First-principles data

formula & space group & system & method & result \\
\hline
ordered Hg0.5Zn0.5Te & P2, #3 & cadmium substitutional on zinc (Cd_Zn) (site 2 of 2), 1 in 6 & SG4 & theoretical occupied-unoccupied gap 0.067 eV \\
Ta3Si2 & P4/mbm, #127 & neutral tantalum vacancy (V_Ta) (6-fold site), 30-atom cell & HISS & density of states within about 0.4 eV of the Fermi energy 0.303 states/eV per atom \\
SnGeTe2 & Fdd2 & (100) surface, 10.8 Å film & HISS+SOC & conduction band minimum below the vacuum level 4.40 eV \\
Pt5Cu7 & C2/m, #12 & (010) face, 4.0 Å film & r2SCAN & surface energy per unit area 1.85 J/m^2 \\